Simulation summary

Calculations on NaFeTiF6 (P321) with r2SCAN meta-GGA yield a maximum spin magnetic moment on a single atom of 3.720 μ_B. Calculations on MnS (#194) with GGA-PBE yield a maximum spin magnetic moment on a single atom of 3.101 μ_B. Experimentally, MnS (α, Fm-3m) has an ordered moment of 5 μB (for Mn, low temperature, neutron diffraction).